We ran LDA on BaSrCa2Bi2S (Fmm2) (remark: doubtful: it includes the strain energy of another functional's geometry) and found that its energy of mixing ΔE_mix (reference states: Sr2Ca2Bi2S and Ba2Ca2Bi2S, both in space group I4/mmm) is 1.045 meV per atom.